Simulation summary

Within r²SCAN, the recoil ejection of O from the surface of initially bare Ru(0001), then modified (added O: 7.9 per nm²) (kick along the outward normal to the O atom, which has 3 O-Ru bonds to the surface and is outermost, 0.76 nm² cell at 0 K) (remark: this method missed its lab check on differences between elements' cohesive energies) is found to have a rigid dissociation energy for loss of neutral O (no atoms relaxed) of 5.48 eV.
Within RPBE on r²SCAN geometries, the recoil ejection of Mo from the surface of initially bare Mo(110), then modified (added H: 1.2 per nm²) (kick along the outward normal to the Mo atom, which has 10 Mo-Mo and 1 Mo-H bonds to the surface and lies 1.11 Å below the highest atom, 0.84 nm² cell at 0 K) (remark: the same calculation in r2SCAN missed its lab check on differences between elements' cohesive energies) is found to have a rigid dissociation energy for loss of neutral Mo (no atoms relaxed) of 7.11 eV.
Within r²SCAN+rVV10 on r²SCAN geometries, the recoil ejection of SiF2 from the surface of rearranged form of amorphous Si3N4 with NH2 and NH, then modified (added HF: 6.9 per nm²) (kick along the outward normal to the group SiF2 as a whole, which has 2 Si-N bonds to the surface and whose Si lies 3.41 Å below the highest atom, 1.16 nm² cell at 0 K) (remark: not checked against measurements; a learned potential made the glass) is found to have a single-point removal energy of neutral SiF2 with no geometry optimization of 8.88 eV.
Within PBEsol on r²SCAN geometries, the recoil ejection of F from the surface of Si0.5Ge0.5(100)-(2×1), with one H on each dimer atom, then modified (H replaced by F: 4.9 per nm²) (kick along the outward normal to the F atom, which has 1 F-Si bond to the surface and is outermost, 1.22 nm² cell at 0 K) (remark: not checked against measurements) is found to have a rigid dissociation energy for loss of neutral F (no atoms relaxed) of 7.00 eV.
The recoil ejection of Hf from the surface of reconstructed bare m-HfO2 (001) doped with S on O sites (0.9 nm⁻²) (Hf pushed directly away from the surface along its normal, 5 Hf-O and 1 Hf-S bonds holding it, 0.88 Å beneath the uppermost atom, 1.06 nm² cell at 0 K) was studied in RPBE on r²SCAN geometries (remark: not checked against measurements), where its rigid dissociation energy for loss of neutral Hf (no atoms relaxed) equals 21.17 eV.
The recoil ejection of TiCl from the surface of chlorinated rutile TiO2(110), with 2.6 terminal Cl and 2.6 bridging Cl per nm² (kick along the outward normal to the group TiCl as a whole, which has 5 Ti-O bonds to the surface and whose Ti lies 2.21 Å below the highest atom, 1.15 nm² cell at 0 K) was studied in PBEsol on r²SCAN geometries (remark: not checked against measurements), where its single-point removal energy of neutral TiCl with no geometry optimization equals 16.45 eV.
Within r²SCAN, the recoil ejection of ZnF from the surface of initially bare wurtzite ZnO(10-10), then modified (O replaced by 2 F: 0.7 per nm²) (kick along the outward normal to the group ZnF as a whole with ligands that it shared with its neighbours, which has 2 Zn-O, 1 Zn-F and 1 F-Zn bonds to the surface and whose Zn lies 1.36 Å below the highest atom, 1.34 nm² cell at 0 K) (remark: not checked against measurements) is found to have a single-point removal energy of neutral ZnF with no geometry optimization of 6.26 eV.
Within r²SCAN+rVV10 on r²SCAN geometries, the recoil ejection of N from the surface of pristine Cu(110) after an uptake of 8.4 N atoms nm⁻² (nitrogen at the very top of the slab, attached through 4 N–Cu bonds, recoiling perpendicularly outward, 0 K, 0.72 nm² cell) (remark: the same calculation in r2SCAN missed its lab check on differences between elements' cohesive energies) is found to have a rigid dissociation energy for loss of neutral N (no atoms relaxed) of 5.58 eV.
Within HSE06 on r²SCAN geometries, the recoil ejection of H from the surface of HCl-modified H-Si(111) (originally one H on each top Si, 3.5 HCl/nm² added) (PKA: H with 1 H–Si bond to the surface, depth from topmost atom: 0.20 Å, direction: outward normal, cell: 1.15 nm², temperature: 0 K) (remark: the same calculation in r2SCAN missed its lab check on differences between elements' cohesive energies) is found to have a rigid dissociation energy for loss of neutral H (no atoms relaxed) of 3.81 eV.
Within r²SCAN+rVV10 on r²SCAN geometries, the recoil ejection of GaCl3 from the surface of Cl-modified GaAs(110) (8.9 Cl nm⁻² added to the bare surface) (surface-normal impulse toward the vacuum on all of GaCl3, linked to the slab by 1 Ga–Cl bond, its Ga located 1.78 Å below the uppermost atom, 1.35 nm² cell at 0 K) (remark: not checked against measurements) is found to have a single-point removal energy of neutral GaCl3 with no geometry optimization of 1.27 eV.
Within HSE06 on r²SCAN geometries, the recoil ejection of F from the surface of reconstructed amorphous Al2O3 with F (1.11 nm² slab at 0 K, F launched along the outward normal from 1.58 Å below the top atom, 2 bonds to substrate Al) (remark: not checked against measurements; a learned potential made the glass) is found to have a rigid dissociation energy for loss of neutral F (no atoms relaxed) of 7.42 eV.
Within r²SCAN, the recoil ejection of F from the surface of initially bare MgO(100), with O replaced by 2 F at 5.7 per nm² (fluorine at the very top of the slab, attached through 3 F–Mg bonds, recoiling perpendicularly outward, 0 K, 1.41 nm² cell) (remark: not checked against measurements) is found to have a rigid dissociation energy for loss of neutral F (no atoms relaxed) of 7.66 eV.
Within r²SCAN, the recoil ejection of Ge from the surface of bare Ge(111), with adatoms and rest atoms (2×2) (outermost Ge pushed directly away from the surface along its normal, 4 Ge-Ge bonds holding it, 1.66 nm² cell at 0 K) (remark: this method missed its lab check on differences between elements' cohesive energies) is found to have a rigid dissociation energy for loss of neutral Ge (no atoms relaxed) of 4.91 eV.
The recoil ejection of O from the surface of fluorinated rutile GeO2(110), with 5.6 terminal F and 5.6 bridging F per nm² (1.07 nm² slab at 0 K, O launched along the outward normal from 1.85 Å below the top atom, 3 bonds to substrate Ge) was studied in HSE06 on r²SCAN geometries (remark: not checked against measurements), where its rigid dissociation energy for loss of neutral O (no atoms relaxed) equals 7.64 eV.
The recoil ejection of O from the surface of rearranged form of bare β-Ga2O3(010) (kick along the outward normal to the O atom, which has 3 O-Ga bonds to the surface and lies 1.53 Å below the highest atom, 1.37 nm² cell at 0 K) was studied in r²SCAN+rVV10 on r²SCAN geometries (remark: not checked against measurements), where its rigid dissociation energy for loss of neutral O (no atoms relaxed) equals 7.22 eV.
Within RPBE on r²SCAN geometries, the recoil ejection of H from the surface of diamond(100)-(2×1), with one H on each dimer atom (1.01 nm² slab at 0 K, outermost H launched along the outward normal, 1 bond to substrate C) (remark: the same calculation in r2SCAN missed its lab check on differences between elements' cohesive energies) is found to have a rigid dissociation energy for loss of neutral H (no atoms relaxed) of 4.52 eV.
Within r²SCAN, the recoil ejection of O from the surface of Pt(111), with a quarter layer of O in fcc hollows (2×2) (oxygen at the very top of the slab, attached through 3 O–Pt bonds, recoiling perpendicularly outward, 0 K, 1.07 nm² cell) (remark: this method missed its lab check on differences between elements' cohesive energies) is found to have a rigid dissociation energy for loss of neutral O (no atoms relaxed) of 4.28 eV.
The recoil ejection of Si(CH3)3 from the surface of amorphous SiO2 with 2.1 OSiMe3 and 2.1 OH groups per nm² (surface-normal impulse toward the vacuum on all of Si(CH3)3, linked to the slab by 1 Si–O bond, its Si located 2.09 Å below the uppermost atom, 1.45 nm² cell at 0 K) was studied in r²SCAN+rVV10 on r²SCAN geometries (remark: not checked against measurements; a learned potential made the glass), where its single-point removal energy of neutral Si(CH3)3 with no geometry optimization equals 6.39 eV.
Within r²SCAN+rVV10 on r²SCAN geometries, the recoil ejection of N from the surface of F/H-terminated AlN(10-10) surface, with one F atop every topmost Al and one H atop every topmost N (0.93 nm² slab at 0 K, N launched along the outward normal from 2.47 Å below the top atom, 4 bonds to substrate Al) (remark: not checked against measurements) is found to have a rigid dissociation energy for loss of neutral N (no atoms relaxed) of 11.87 eV.
Within RPBE on r²SCAN geometries, the recoil ejection of W from the surface of initially bare W(110), then modified (added O: 7.1 per nm²) (kick along the outward normal to the W atom, which has 10 W-W and 2 W-O bonds to the surface and lies 1.15 Å below the highest atom, 0.85 nm² cell at 0 K) (remark: the same calculation in r2SCAN missed its lab check on differences between elements' cohesive energies; may be of another electronic state than r2SCAN's; the free atom's calculated spin isn't the real one's) is found to have a rigid dissociation energy for loss of neutral W (no atoms relaxed) of 10.35 eV.
Within RPBE on r²SCAN geometries, the recoil ejection of O from the surface of bare bixbyite In2O3(111) (kick along the outward normal to the O atom, which has 3 O-In bonds to the surface and is outermost, 1.78 nm² cell at 0 K) (remark: not checked against measurements; not converged with the k-mesh) is found to have a rigid dissociation energy for loss of neutral O (no atoms relaxed) of 5.28 eV.
The recoil ejection of Mo from the surface of Cl-doped ML MoS2, 1.4 nm⁻² of Cl on S sites (Mo pushed directly away from the surface along its normal, 5 Mo-S and 1 Mo-Cl bonds holding it, 1.77 Å beneath the uppermost atom, 1.40 nm² cell at 0 K) was studied in RPBE on r²SCAN geometries (remark: not checked against measurements), where its rigid dissociation energy for loss of neutral Mo (no atoms relaxed) equals 10.61 eV.
Within RPBE on r²SCAN geometries, the recoil ejection of Ti from the surface of bare TiC(100) (kick along the outward normal to the Ti atom, which has 5 Ti-C bonds to the surface and lies 0.10 Å below the highest atom, 0.75 nm² cell at 0 K) (remark: not checked against measurements; the free atom's calculated spin isn't the real one's) is found to have a rigid dissociation energy for loss of neutral Ti (no atoms relaxed) of 12.71 eV.
Within PBEsol on r²SCAN geometries, the recoil ejection of Al from the surface of pristine Al(110) after an uptake of 1.1 O atoms nm⁻² (outward kick perpendicular to the surface on the Al atom (6 Al-Al plus 1 Al-O surface bonds, 0.43 Å below the top atom), 0.90 nm² supercell at 0 K) (remark: the same calculation in r2SCAN missed its lab check on differences between elements' cohesive energies) is found to have a rigid dissociation energy for loss of neutral Al (no atoms relaxed) of 4.81 eV.
The recoil ejection of IrO from the surface of Ir(111), with a quarter layer of O in fcc hollows (2×2) (kick along the outward normal to the group IrO as a whole with ligands that it shared with its neighbours, which has 9 Ir-Ir and 2 O-Ir bonds to the surface and whose Ir lies 1.22 Å below the highest atom, 1.02 nm² cell at 0 K) was studied in r²SCAN+rVV10 on r²SCAN geometries (remark: the same calculation in r2SCAN missed its lab check on differences between elements' cohesive energies), where its single-point removal energy of neutral IrO with no geometry optimization equals 10.54 eV.
Within PBEsol on r²SCAN geometries, the recoil ejection of S from the surface of single-layer WS2 nanosheet (highest-lying S (3 S-W bonds to the surface) kicked 50° from the outward normal at a random open azimuth, 1.39 nm² in-plane cell, 0 K) (remark: not checked against measurements) is found to have a rigid dissociation energy for loss of neutral S (no atoms relaxed) of 6.84 eV.
The recoil ejection of In from the surface of bare In0.5Ga0.5As(110) slab (1.46 nm² slab at 0 K, In launched along the outward normal from 0.71 Å below the top atom, 3 bonds to substrate As) was studied in PBEsol on r²SCAN geometries (remark: not checked against measurements), where its rigid dissociation energy for loss of neutral In (no atoms relaxed) equals 5.65 eV.